Computed values

Task: estimate the PET-OMAD-S (machine-learned potential) result for tetragonal ZrTiTa2Si2 [I4mm, No. 107] (remark: doubtful: the cell and its end members may not have kept one structure).
Answer: energy relative to the composition-weighted average of ZrTaSi and TiTaSi in their I4/mmm forms 13.39 meV/atom

Q: What does r²SCAN give for orthorhombic Zr3TiTa4Si4 [Amm2, No. 38] (remark: doubtful: the cell and its end members may not have kept one structure)?
A: The energy relative to the composition-weighted average of ZrTaSi and TiTaSi in their I4/mmm forms is 13.85 meV/atom.